formula	space group	system	theory	remark	result
CuAl5	-	(001) film, ~13 Å thick ({111} of the parent cubic lattice), outermost Al replaced by Pt	DFT-PBE	doubtful	density of states within about 0.2 eV of the Fermi level 0.291 states/eV per atom
orthorhombic K2TaNbO6	Amm2, No. 38	v(O)^× center (site 4 of 5), 30-atom supercell, referenced to the pure elements	WC	doubtful: it includes the strain energy of another functional's geometry	formation energy 5.67 eV
Cu2InAlO4	R-3m	Hg substituting for In, 1 in 4	DFT-PBEsol	-	lattice constant a 3.070 Å; lattice constant c 34.84 Å; mean distance from the doped site to its 6 nearest neighbours 2.264 Å; change in volume per atom 0.770 %
tetragonal KLaSn2O6	P4/mmm, No. 123	-	DFT-HSE06	-	calculated band gap 2.62 eV